Calculated properties

[rev-vdW-DF2] adsorbed Ni(CH₂CHCH₂)₂ on the silicon-terminated (111) surface of NiSi₂ already bearing 5.2 CH₂CHCH₂ per square nanometer, A = 1.15 nm² (remark: this method missed its lab check on clean surfaces; the surface itself rearranges; it may split as it lands; the layer has a lower arrangement that the search missed; the search may have missed a lower arrangement of the layer; it binds differently on the clean surface): coverage-induced change in adsorption energy from the clean surface (positive if weaker) = 2.31 eV
[a mean-field microkinetic model on rev-vdW-DF2 (worse than guessing on published processes)] thermal ALD of CuAl2 on Al/Cu-terminated θ-CuAl2(101) from Cu(hfac)(cod), then Al(CH3)3, doses: 10 Pa for 2 s then 100 Pa for 10 s, with 5 s purges, cod: 1,5-cyclooctadiene, hfac: hexafluoroacetylacetonate (remark: this model missed its lab check; the precursor already loosens a ligand as it lands; the model has no sink for the precursor's carbon, so any that stays limits growth; saturation is unsure, as dense layers rebuild the surface; no growth of CuAl2, with solid AlF3 favoured; that may be false, as this functional puts deposition too far uphill): net per-cycle Al growth at 100 °C = 0.00 atoms/nm², net per-cycle Cu growth at 100 °C = 0.00 atoms/nm²
[RPBE on r2SCAN geometries] OsAl intermetallic [Pm-3m], Fe diffusion by exchange with a vacancy, Os-site substitutional–vacancy pair, vacancy also on the Os site (remark: not checked against measurements; an upper bound; activation energies built on it missed their lab check): 3D migration barrier = 2.67 eV, E_saddle,max (solute hops) − E_min (solute–vacancy pair) = 2.05 eV
[harmonic transition-state theory on RPBE//rev-vdW-DF2] reaction Ir(C2H4)2(Cp)* → Ir(C2H4)(Cp)* + C2H4* on Ir(111) (remark: an adsorbate's ring lies on the surface, and has nearly left its metal; only an estimate, as no saddle converged): log10(k_rev/s⁻¹) at 300 °C, per site at unit coverages = -9.6
[harmonic transition-state theory on r2SCAN+rVV10//rev-vdW-DF2] reaction Si3H8* + F* → SiH3SiH2SiH2* + HF* on Si-terminated MnP-type RhSi(011) (axes b < a < c) precovered with 10.1 F per nm², A = 1.58 nm² (remark: the same calculation in rev-vdW-DF2 missed its lab check on clean surfaces' barriers; the surface itself rearranges; the layer rearranges into a lower form than its reference; the layer has a lower arrangement that the search missed; may include a further rebuilding of the surface; only an estimate, as no saddle converged): log10 of the forward reaction rate per site in s⁻¹ at unit coverages and 200 °C = -12.9, log10 of the forward reaction rate per site in s⁻¹ at unit coverages and 300 °C = -8.1, log10 of the forward reaction rate per site in s⁻¹ at unit coverages and 400 °C = -4.7
[DFT-HSE06] HfZrO4 [Pc], N on O's site next to W on Hf's site, an ordered alloy, in its lowest form at each charge (remark: the supercell may bias an open shell's anisotropy; not checked against measurements): slope of defect formation energy vs. (001) biaxial tensile strain, charge state -1, Fermi level at VBM = 16 meV/%, ∂E_form/∂ε for [100] uniaxial loading with free lateral relaxation, tensile strain positive, charge -1, Fermi energy at the VBM = 35 meV/%
[r2SCAN+rVV10] H-terminated InN(0001) apart from the reaction site, reaction OH* + H* → O* + H2(g) (elimination from an adsorbed fragment; the group's H leaves with the other site's H) at two neighbouring top atoms (In-OH and In-H), 3/4 ML H, 1.30 nm² supercell (remark: the surface rearranged as it relaxed): transition-state interatomic distance of the H–H bond made in the reaction = 0.88 Å, d(O–H) at the TS (bond cleaved) = 1.48 Å, d(In–H) at the TS (bond cleaved) = 2.09 Å, lower bound on the TS imaginary frequency = 816 cm^-1
[PBE0-D3(BJ)//ωB97X-D3(BJ)] gas-phase ion-pair formation e⁻ + TiEt4 → TiEt3⁺ (rearranged) + C2H5⁻ + e⁻ (remark: not checked against measurements): E_th (thermochemical, 0 K) = 8.24 eV
[LAK ΔSCF on r2SCAN geometries] a-InGaZnO (In:Ga:Zn = 10:1:1), Ga atom (neighbours O at 1.91, 1.92, 1.99, 2.00 and 2.02 Å; nearest metal In at 3.01 Å), melt-quench model no. 6, without defects (remark: not checked against measurements; a learned potential made the glass): Ga 2p BE shift vs. mean Ga BE of the defect-free film = 0.03 eV
[DFT-r2SCAN] InGaZnO₄ (indium gallium zinc oxide) [P2/m], vacancy-Sn pair (Va(In)–Sn(Ga)), cations ordered, In site, first shell of 6 O with mean distance 2.19 Å, m_tot = 2 μB at q = +2 and 1 μB at q = +1 (remark: the same atoms are lower as another defect; one charge would lose its carrier to a band; from an extrapolated curve; such values missed their lab check): ΔE_rel at q = +2, initial geometry q = +1 = 0.54 eV, S (q = +2, from the q = +1 geometry) = 16
[HISS] interstitial hydrogen near the Si(001)/SiO₂ interface (model 3), on the a-SiO₂ side, 1.3 Å from interface 1, bonds to Si: 1 at charge +1, 1 at charge -1 (remark: one site in one model; its rebonding leaves an atom further out short of a bond; the H stays a proton, with its electrons on the stack's own atoms; the same calculation in HSE06 missed its lab check): disproportionation energy U_eff for 2 D^q → D^(q+1) + D^(q−1), q = 0 = -0.29 eV
[LAK on r2SCAN geometries] a-InZnO (In:Zn = 1:3), Zn atom (bonded to 4 O; 3.03 Å from the defect) (the lower in coupling of 2 such) at an O vacancy (charge 0; the missing O was bonded to 4 Zn; nearest metals Zn at 1.2 Å, Zn at 1.5 Å, Zn at 2.6 Å, Zn at 3.0 Å and Zn at 3.0 Å) (remark: such values missed their lab check; a learned potential made the glass; it may ionize in a larger cell; includes a lasting rearrangement of the glass): ⁶⁷Zn C_Q = -18.9 MHz
[DFT (LDA)] α-In₂Se₃-type Ga₂Se₂Te monolayer ordered Se-Ga-Te-Ga-Se upward, relaxed from a polar seed structure with metal-anion tetrahedra below and octahedra above (remark: not checked against measurements; rough, as the gap is nearly or fully closed; the polar form is unstable; another form is lower than the polar one): valence-band maximum (VBM) vs. vacuum above the slab = -5.045 eV, E_C − E_vac,top = -5.270 eV
[PBE0-D3(BJ)//ωB97X-D3(BJ)] gas-phase dissociative ionization e⁻ + TeH(NHtBu) → Te(NHtBu) + H⁺ + 2 e⁻ (remark: not checked against measurements): E_th (thermochemical, 0 K) = 16.09 eV
[RPBE//rev-vdW-DF2] splitting of adsorbed SiCl₄ into adsorbed SiCl₃ and one chlorine adatom on Si-terminated TaSi₂(10-12) with silicon predeposited at an areal density of 11.8 atoms/nm², A = 1.53 nm² (remark: DFT didn't follow the whole path; it binds differently on the clean surface): ΔΔE_TS (covered − clean, each vs. gas phase) = -0.09 eV
[DFT-PBEsol] alpha-cristobalite SiO₂ (101) surface carrying 4.9 × 10¹⁴ single silanols/cm², band of the umbrella of CH3 bonded to O (3 modes per cell) at the reacting site before the step O-Hf(OMe)3* + H2O → O-Hf(OH)(OMe)2* + MeOH (earlier: Hf(OMe)4 monomer binds at O-H and loses OMe as MeOH), simulation cell of 1.6 nm² (remark: such values missed their lab check in r2SCAN+rVV10): harmonic band position averaged over modes with intensities as weights = 1406 cm^-1
[DD-PBE0 on HSE06 geometries] wurtzite GaN [P6₃mc], Mn-Ca pair (Mn(Ga)–Ca(Ga)), charge 0, spin 3/2, about Cs symmetry, nucleus: Ga with 4 N at 1.89 to 2.03 Å, 3.3 Å from the atom with the most spin, mean of 2 alike (remark: the isotropic part lacks core polarization): gallium-69 contact hyperfine constant = 24.9 MHz, b(⁶⁹Ga) (axial hf term, A∥ = a + 2b) = 1.48 MHz
[ωB97X-D3(BJ)] gas-phase ligand exchange Ir(EtCp)(cod) + AlCl3 → Ir(cod)Cl + Al(EtCp)Cl2, cod: 1,5-cyclooctadiene: length of the newly formed Ir–Cl bond in the first product = 2.29 Å, Mayer bond order of the new Ir-Cl bond in the first product = 0.84, net atomic charge of Ir in the first product by Hirshfeld partitioning = 0.24 e, d(Al–C) of the new bond in the second product = 2.18 Å, Al–C Mayer bond order in the second product (new bond) = 2.16, Hirshfeld atomic charge of Al in the second reaction product = 0.45 e
[DFT (LDA)] 6-layer WS₂ stacked AbA BcB AbA BcB CaC BcB from bottom to top, stacking written from the bottom layer up, anion sites capitalized (remark: not checked against measurements): lattice parameter fixed to that of the isolated monolayer = 3.131 Å, dipole potential step (upper vacuum relative to lower vacuum) = -78.6 mV, vertical 2D polarization (up is positive) = -0.696 pC/m
[rev-vdW-DF2] adsorbed Al(CH₃)₂ on the aluminum-terminated (100) surface of RuAl already bearing 6.5 CH₃ per square nanometer, A = 1.07 nm² (remark: this method missed its lab check on clean surfaces; the layer rearranges into a higher form than its reference, and a lower one may exist; an adsorbed state may be short-lived): reaction energy of formation from solid aluminum, gaseous CH₄ and gaseous H₂ = 1.48 eV, coverage-induced change in adsorption energy from the clean surface (positive if weaker) = 0.64 eV
[HSE06 ΔSCF] Al₀.₂₅Ga₀.₇₅N coherently grown on (0001)-oriented GaN, Al atom (bonded to 3 N at 1.88 to 1.90 Å; 1.9 Å from the defect's centre; 3.6 Å into the Al0.25Ga0.75N from the interface at the N face (000-1) of GaN) at an N vacancy (charge 0; spin moment 1 μB; 4.1 Å into the Al0.25Ga0.75N from the interface at the N face (000-1) of GaN) in a stack (remark: atoms' shifts narrowly missed their lab check; one small model of the interface; the alloy is an ordered stand-in; the mean of any spin-split line; includes a move of the unpaired electrons, which photoemission may not show; the frozen core made Al's shifts 12% off in test molecules): Al 2p binding energy shift referenced to the average in the interior of defect-free Al₀.₂₅Ga₀.₇₅N = 0.00 eV
[r2SCAN with a full core hole] a-InGaO (In:Ga = 1:5), O atom (neighbours Ga at 1.84 Å (which has 4 O), Ga at 1.84 Å (4 O), Ga at 1.96 Å (5 O); 2.37 Å from the defect) at an O vacancy (charge +2; the missing O was bonded to 3 Ga; nearest metals Ga at 2.1 Å, Ga at 2.3 Å, Ga at 2.7 Å, Ga at 2.7 Å and Ga at 3.8 Å), broadened by 1 eV, energy scale aligned to the experimental peak of ZnO (remark: such values missed their lab check; a learned potential made the glass): rising-edge energy at 0.25 Mb in the O K-edge absorption spectrum = 532.60 eV, centroid energy of the O K-edge absorption spectrum between 528 and 548 eV = 539.23 eV, 1st peak energy in O K-XANES (of 2 peaks) = 535.4 eV, position of the 2nd of 2 oxygen K-edge absorption peaks = 541.3 eV
[HSE06-D3(BJ)//r2SCAN+rVV10] bare Ge(100), with buckled dimers (p(2×2)), reaction ZnEt* → Zn* + Et* (further dissociation; following ZnEt2 → ZnEt* + Et*; the grafted Zn is bonded to one Ge of the surface), 1.28 nm² cell (remark: not checked against measurements): activation energy barrier (E_a) = 0.50 eV, activation energy of the reverse reaction = 0.88 eV
[transition-state theory with Eckart tunneling on PBE0-D3(BJ)//ωB97X-D3(BJ)] GeCl + SiCl₄ abstraction channel of the gas-phase GeCl₂ + SiCl₃ reaction (remark: overstated, as the saddle lies below the reactants): log₁₀ of the second-order rate constant (cm³ molecule⁻¹ s⁻¹) in the infinite-pressure limit at 100 °C = -10.2, log₁₀ of the second-order rate constant (cm³ molecule⁻¹ s⁻¹) in the infinite-pressure limit at 200 °C = -11.2, log₁₀ of the second-order rate constant (cm³ molecule⁻¹ s⁻¹) in the infinite-pressure limit at 300 °C = -11.8, log₁₀ of the second-order rate constant (cm³ molecule⁻¹ s⁻¹) in the infinite-pressure limit at 400 °C = -12.3
[r2SCAN+rVV10] β-Si3N4(0001) with 6.0 NH2 and 6.0 NH per nm², band of the bend of NH bonded to two Si (3 modes per cell) at the reacting site before the step N-H* + HfCl4 → N-HfCl3* + HCl, 1.5 nm² cell (remark: not checked against measurements): I_IR per cell (E ⊥ surface) = 35 km/mol
[harmonic transition-state theory on r2SCAN+rVV10//rev-vdW-DF2] reaction Ti(N(CH3)2)3(Cp)* → Ti(N(CH3)2)3* + (Cp)* on Si-terminated C54-TiSi2(111) precovered with 4.4 I per nm², A = 1.82 nm² (remark: the same calculation in rev-vdW-DF2 missed its lab check on clean surfaces' barriers; the layer rearranges into a higher form than its reference, and a lower one may exist; only an estimate, as no saddle converged; may be too fast, as any rise to the separated fragments isn't counted): log10 of the forward rate constant in s⁻¹ at 200 °C = -6.5, log10 of the forward rate constant in s⁻¹ at 300 °C = -3.5, log10 of the forward rate constant in s⁻¹ at 400 °C = -1.3, log10 of the reactive sticking coefficient at 300 °C, neglecting site blocking by the layer = -16.8
[RPBE on r2SCAN geometries] sodium in place of an ruthenium atom in amorphous Ru₅₀Ti₅₀, site average (remark: not checked against measurements; a learned potential made the glass; only 2 sites gave a value; sites were chosen for an easy hop of the host's atom): impurity–vacancy binding energy with a neighboring V_Ru (positive values mean attraction) = 0.10 eV
[binary-encounter-Bethe (BEB) theory on G0W0 levels//ωB97X-D3(BJ)] gaseous TiCl2Br, name: bromodichlorotitanium (remark: not checked against measurements): electron collisional ionisation rate coefficient in a Maxwellian plasma with kT_e = 2 eV = 3.1e-16 m³/s, electron collisional ionisation rate coefficient in a Maxwellian plasma with kT_e = 3 eV = 2.9e-15 m³/s, electron collisional ionisation rate coefficient in a Maxwellian plasma with kT_e = 5 eV = 2e-14 m³/s, electron collisional ionisation rate coefficient in a Maxwellian plasma with kT_e = 10 eV = 1.1e-13 m³/s
[binary-encounter-Bethe (BEB) theory on G0W0 levels//ωB97X-D3(BJ)] gaseous GeCl2I2, name: dichlorodiiodogermane (remark: not checked against measurements): electron energy E_max at peak ionization cross section = 60 eV
[DFT-r2SCAN] monoclinic HfO2 [P21/c], N on O's site next to S on O's site, charge +1, at a 3-fold site of O, C1 symmetry, atom: the defect's N, with 1 S, 3 Hf and 1 O as neighbours: ω_E (stiffest axis, all other atoms clamped) = 783 cm^-1, middle principal Einstein frequency of the atom with the rest of the lattice held fixed = 592 cm^-1, Einstein wavenumber along the softest principal axis (all other atoms fixed) = 451 cm^-1
[HSE06 on r2SCAN geometries] a-InGaO (In:Ga = 1:2), O atom (bonded to 3 In and 1 Ga; 3.84 Å from the defect) at interstitial H (charge -1; as a hydroxyl; nearest metals Ga at 2.4 Å, In at 2.7 Å, Ga at 2.8 Å, Ga at 3.1 Å and Ga at 3.2 Å) (remark: such values missed their lab check; a learned potential made the glass; metals trap two of the electrons, and in HSE06 such forms are almost never as stable as charge +1; includes a lasting rearrangement of the glass): NQCC C_Q for ¹⁷O = 3.42 MHz
[rev-vdW-DF2] reaction Ni(iPr-amd)2* → Ni(CH3CH(CH2)NC(CH3)NCH(CH3)CH3)(iPr-amd)* + H* on Ni/Si-terminated NiSi(010) (axes b < a < c), iPr-amd: N,N'-diisopropylacetamidinate (remark: this method puts whole depositions too far uphill; the surface itself rearranges): reaction energy at infinite separation of the adsorbed species = -1.53 eV